Computed values

At the r2SCAN level, AgBa₄C₂LiO₁₀ (I-42m) shows a calculated band gap of 1.92 eV.